Relaxed structures from a DFT study of the reaction O-Co(acac)2* + H2O → O-Co(OH)(acac)* + Hacac (co-reactant's ligand exchange; following O-H* + Co(acac)3 → O-Co(acac)2* + Hacac; the grafted Co is bonded to one O and one OH of the surface) on α-cristobalite SiO2(101) with 4.9 single silanols per nm²

They can include metastable forms and reference structures, such as a clean host or a free molecule. Learned potentials proposed many of the starting structures, and made any amorphous part.

A slab (C5CoH23O67Si32), relaxed in r2SCAN+rVV10 with the first 40 atoms held:
128
Lattice="12.8567 0 0 -2.0524 12.6918 0 0 0 27.5" pbc="T T F"
H 7.08 2.814 6
H 3.353 5.987 6
H -0.375 9.16 6
H 8.755 12.333 6
H 1.73 0.184 6.474
H 10.859 3.357 6.474
H 7.132 6.53 6.474
H 3.405 9.703 6.474
O 5.86 1.102 7.332
O 2.133 4.275 7.332
O 11.262 7.448 7.332
O 7.535 10.621 7.332
Si 6.589 2.542 7.355
Si 2.862 5.715 7.355
Si -0.866 8.888 7.355
Si 8.264 12.061 7.355
Si 2.254 0.294 7.843
O 9.266 0.518 7.774
Si 11.383 3.467 7.843
O 5.539 3.691 7.774
Si 7.656 6.64 7.843
O 1.812 6.864 7.774
Si 3.929 9.813 7.843
O 10.942 10.037 7.774
O 0 2.816 7.898
O 9.129 5.989 7.898
O 5.402 9.162 7.898
O 1.675 12.335 7.898
Si 5.232 0.017 8.345
O 2.383 1.84 8.29
Si 1.505 3.19 8.345
O 11.512 5.013 8.29
Si 10.634 6.363 8.345
O 7.785 8.186 8.29
Si 6.907 9.536 8.345
O 4.058 11.358 8.29
O 7.806 2.577 8.414
O 4.078 5.75 8.414
O 0.351 8.923 8.414
O 9.48 12.096 8.414
Si 9.108 1.72 8.849
Si 1.652 8.066 8.849
O 10.407 2.679 8.861
Si 5.376 4.889 8.852
O 6.678 5.846 8.864
O 2.953 9.022 8.866
Si 10.778 11.239 8.85
O -0.774 12.191 8.865
O 5.278 0.666 9.819
O 1.545 3.842 9.818
O 10.643 7.005 9.828
O 6.879 10.161 9.833
O 8.956 1.129 10.341
O 5.168 4.292 10.338
O 1.469 7.489 10.35
O 10.567 10.669 10.348
O 0.114 2.155 11.219
O 1.787 11.68 11.198
Si 4.631 0.407 11.27
Si 0.884 3.578 11.258
O 9.165 5.394 11.273
Si 9.981 6.788 11.283
Si 6.269 9.966 11.314
O 5.481 8.55 11.382
O 3.584 1.596 11.602
O -0.146 4.773 11.599
O 9.003 8.017 11.64
O 5.267 11.177 11.679
Si 9.439 1.393 11.865
Si 5.674 4.489 11.865
Si 1.945 7.677 11.882
Si 11.096 10.871 11.864
O -0.291 10.228 12.036
O 10.903 0.765 12.145
O 7.142 3.858 12.068
O 9.579 2.97 12.175
O 5.799 6.057 12.217
O 3.417 7.084 12.155
O -1.623 12.434 12.247
O 2.058 9.25 12.282
Si 1.239 10.656 12.327
O 5.776 0.44 12.402
Si 12.455 1.121 12.362
O 2.04 3.594 12.389
Si 8.668 4.292 12.36
O 11.165 6.764 12.391
Si 4.977 7.423 12.438
O 7.487 10.019 12.371
Si 3.359 2.722 12.743
Si -0.375 5.894 12.743
O 8.373 0.678 12.829
O 4.63 3.715 12.835
O 0.888 6.904 12.831
Si 8.781 9.15 12.784
Si 5.081 12.333 12.818
O 10.088 10.103 12.868
O 1.484 11.429 13.728
O -0.142 1.804 13.827
O 8.784 4.882 13.864
H 3.031 9.38 13.872
O 5.297 7.894 13.957
H 0.793 1.833 14.085
O 2.984 1.998 14.16
H 9.663 5.099 14.193
O -0.678 5.178 14.173
H 3.371 1.128 14.321
H -0.437 4.248 14.254
O 8.566 8.505 14.253
O 4.979 11.733 14.303
H 7.683 8.151 14.423
H 11.378 8.173 14.428
H 4.696 8.488 14.437
H 4.409 10.941 14.444
O 3.29 9.717 14.745
Co 1.891 10.73 15.309
C -1.344 8.353 15.499
O 0.729 9.404 15.482
C -0.54 9.595 15.656
H -0.803 7.499 15.906
H 10.527 8.449 15.943
C -1.127 10.817 15.958
H 10.653 10.857 16.037
O 0.89 12.012 16.162
C -0.383 11.963 16.261
H -0.033 0.558 16.468
H 1.555 1.383 16.478
C 1.004 0.497 16.792
H 1.022 0.465 17.885

A slab (C5CoH23O67Si32), relaxed in r2SCAN+rVV10 with the first 40 atoms held:
128
Lattice="12.8567 0 0 -2.0524 12.6918 0 0 0 27.5" pbc="T T F"
H 7.08 2.814 6
H 3.353 5.987 6
H -0.375 9.16 6
H 8.755 12.333 6
H 1.73 0.184 6.474
H 10.859 3.357 6.474
H 7.132 6.53 6.474
H 3.405 9.703 6.474
O 5.86 1.102 7.332
O 2.133 4.275 7.332
O 11.262 7.448 7.332
O 7.535 10.621 7.332
Si 6.589 2.542 7.355
Si 2.862 5.715 7.355
Si -0.866 8.888 7.355
Si 8.264 12.061 7.355
Si 2.254 0.294 7.843
O 9.266 0.518 7.774
Si 11.383 3.467 7.843
O 5.539 3.691 7.774
Si 7.656 6.64 7.843
O 1.812 6.864 7.774
Si 3.929 9.813 7.843
O 10.942 10.037 7.774
O 0 2.816 7.898
O 9.129 5.989 7.898
O 5.402 9.162 7.898
O 1.675 12.335 7.898
Si 5.232 0.017 8.345
O 2.383 1.84 8.29
Si 1.505 3.19 8.345
O 11.512 5.013 8.29
Si 10.634 6.363 8.345
O 7.785 8.186 8.29
Si 6.907 9.536 8.345
O 4.058 11.358 8.29
O 7.806 2.577 8.414
O 4.078 5.75 8.414
O 0.351 8.923 8.414
O 9.48 12.096 8.414
Si 9.108 1.72 8.85
Si 1.653 8.067 8.85
O 10.407 2.679 8.861
Si 5.376 4.889 8.852
O 6.678 5.846 8.865
O 2.954 9.021 8.866
Si 10.777 11.239 8.85
O -0.774 12.19 8.865
O 5.283 0.666 9.818
O 1.546 3.841 9.819
O 10.642 7.003 9.829
O 6.882 10.16 9.833
O 8.953 1.13 10.342
O 5.165 4.29 10.338
O 10.562 10.671 10.348
O 1.472 7.501 10.356
O 0.108 2.154 11.216
O 1.8 11.667 11.19
Si 4.633 0.4 11.265
Si 0.882 3.575 11.257
O 9.164 5.389 11.274
Si 9.979 6.784 11.284
Si 6.27 9.962 11.313
O 5.484 8.544 11.379
O 3.58 1.585 11.593
O -0.144 4.772 11.598
O 9.002 8.013 11.642
O 5.264 11.171 11.675
Si 9.433 1.389 11.867
Si 5.667 4.483 11.866
Si 1.94 7.685 11.891
Si 11.093 10.872 11.863
O -0.293 10.234 12.028
O 10.899 0.763 12.146
O 7.137 3.856 12.069
O 9.571 2.966 12.182
O 5.787 6.051 12.222
O 3.413 7.096 12.168
O -1.628 12.435 12.25
O 2.047 9.253 12.312
Si 1.233 10.667 12.332
O 5.773 0.434 12.402
Si 12.449 1.122 12.361
O 2.038 3.584 12.388
Si 8.663 4.29 12.362
O 11.163 6.759 12.393
Si 4.978 7.424 12.44
O 7.487 10.016 12.371
Si 3.355 2.706 12.738
Si -0.376 5.89 12.744
O 8.369 0.668 12.83
O 4.625 3.702 12.833
O 0.884 6.903 12.834
Si 8.781 9.148 12.784
Si 5.077 12.324 12.815
O 10.088 10.101 12.867
O 1.448 11.447 13.733
O -0.146 1.808 13.824
O 8.777 4.883 13.865
H 2.989 9.302 13.949
O 5.313 7.898 13.955
H 0.788 1.835 14.082
O 2.985 1.967 14.148
H -0.442 4.237 14.246
H 9.656 5.098 14.195
O -0.676 5.169 14.172
H 3.337 1.074 14.265
O 8.567 8.505 14.255
O 4.969 11.716 14.298
H 7.685 8.15 14.424
H 4.724 8.499 14.439
H 4.396 10.926 14.436
H 11.366 8.113 14.473
O 3.28 9.702 14.784
Co 1.867 10.716 15.326
C 11.501 8.286 15.545
O 0.724 9.34 15.574
C -0.55 9.527 15.702
H -0.817 7.43 15.948
H 10.512 8.381 15.984
C -1.15 10.756 15.96
H 10.628 10.791 16.012
O 0.854 11.967 16.215
C -0.424 11.908 16.276
H 12.767 0.488 16.439
H 1.489 1.329 16.469
C 0.941 0.441 16.783
H 0.942 0.42 17.877
